Calculations on Ta on Hf's site next to Zr on Hf's site in HfO2 (Pca21) (charge -1, spin 1, about C1 symmetry, nucleus: Hf with 7 O at 2.05 to 2.23 Å, 3.42 Å from the atom with the most spin) with HSE06 hybrid DFT (remark: hardly checked against measurements for such a metal; the electron may be partly the host's own; the isotropic part lacks core polarization) yield a ¹⁷⁷Hf HFC principal value Aii (lowest in magnitude) of 8.65 MHz, a hafnium-177 hyperfine interaction tensor eigenvalue with the middle absolute value of 9.03 MHz and a ¹⁷⁷Hf A-tensor eigenvalue of largest magnitude of 9.48 MHz.